First-principles data

non-crystalline SiO2 bearing 4.1 surface OH groups per nm², reaction O-H* + O-SiHMe(OEt)* → (O)2SiHMe* + EtOH (later ligand exchange; following O-H* + SiHMe(OEt)2 → O-SiHMe(OEt)* + EtOH; the grafted Si is bonded to one O of the surface), in-plane supercell area of 1.45 nm² | r2SCAN+rVV10 (remark: one patch of a glass that a learned potential made; the reference surface relaxed to a lower form; charges from the smooth valence density) | Bader charge Q_B (reacting Si, TS) 2.98 e